Calculated properties

crystal  symmetry  case  method  result
Fe2Ni  Cmmm  -  PBEsol  mean density of states in a window of roughly ±0.2 eV centred on EF 1.073 states/eV per atom; spin polarization near the Fermi level -23.00 %; max. atomic spin moment ms 2.420 μB
Rb3KTe2  P-4m2  -  TASK  theoretical smallest valence-to-conduction band gap at the same k-point 4.482 eV
Rh3Pt3Au2Zn4  I4/mmm  -0.8% uniaxial strain along [001]  r2SCAN-L  mean density of states in a window of roughly ±0.4 eV centred on EF 0.673 states/eV per atom
TaV2C  P63/mmc  -  r2SCAN  mean density of states in a window of roughly ±0.2 eV centred on EF 1.005 states/eV per atom